{"formula": "TiW3C2Ge2", "sg": "P3m1, #156", "case": "on the lattice of Nb3TiC2Ge2", "xc": "r2SCAN", "electronic density of states near the Fermi level (within about 0.2 eV) [states/eV per atom]": 0.382, "Hill-averaged shear modulus G_H [GPa]": 70.04, "modulus of elasticity (Hill average) [GPa]": 183.1, "elastic constant C11 [GPa]": 242.8, "elastic constant C12 [GPa]": 117.3, "elastic constant C13 [GPa]": 119.1}
{"formula": "Nb2As2P", "sg": "Cm", "xc": "AM05", "electronic density of states near the Fermi level (within about 0.2 eV) [states/eV per atom]": 0.651}
{"formula": "Y5CSe4", "sg": "I4/m", "xc": "r2SCAN", "electronic density of states near the Fermi level (within about 0.2 eV) [states/eV per atom]": 0.436}
{"formula": "SnPdCuAu", "sg": "Ama2, #40", "xc": "r2SCAN", "electronic density of states near the Fermi level (within about 0.2 eV) [states/eV per atom]": 0.359}
{"formula": "Au8Ni", "sg": "I4/mmm, #139", "case": "+1% uniaxial strain along [100]", "xc": "BEEF-vdW", "electronic density of states near the Fermi level (within about 0.2 eV) [states/eV per atom]": 0.382}
{"formula": "AuCu2Li", "sg": "I-4m2", "xc": "optB88-vdW", "electronic density of states near the Fermi level (within about 0.2 eV) [states/eV per atom]": 0.277, "mean Fermi velocity ⟨v_F⟩ [10⁵ m/s]": 9.570}
{"formula": "CoIrScGe", "sg": "F-43m, #216", "xc": "WC", "electronic density of states near the Fermi level (within about 0.2 eV) [states/eV per atom]": 0.338, "mean Fermi velocity ⟨v_F⟩ [10⁵ m/s]": 4.338, "spin polarization P close to the Fermi level [%]": 87.94, "largest local spin magnetic moment μ_spin [μB]": 0.994}
{"formula": "Ni5Si", "sg": "P-62m, #189", "xc": "SCAN", "electronic density of states near the Fermi level (within about 0.2 eV) [states/eV per atom]": 1.213}
{"formula": "TaO2", "sg": "Fm-3m", "xc": "HSE06", "electronic density of states near the Fermi level (within about 0.2 eV) [states/eV per atom]": 1.258, "mean Fermi velocity ⟨v_F⟩ [10⁵ m/s]": 2.091}
{"formula": "Ta2Si", "sg": "I4/mcm", "xc": "AM05", "electronic density of states near the Fermi level (within about 0.2 eV) [states/eV per atom]": 0.549}
{"formula": "In2Cu2Pd3", "sg": "R-3m, #166", "case": "-1% biaxial strain in the (0001) plane", "xc": "HSEsol", "electronic density of states near the Fermi level (within about 0.2 eV) [states/eV per atom]": 0.274, "E_strain [meV atom⁻¹]": 2.933, "mean in-plane normal stress in the tension-positive convention [GPa]": -3.106}
{"formula": "Sn3Ag2Sr", "sg": "P6/mmm, #191", "case": "on the lattice of SrAg2Al3", "xc": "HSE06", "electronic density of states near the Fermi level (within about 0.2 eV) [states/eV per atom]": 0.271}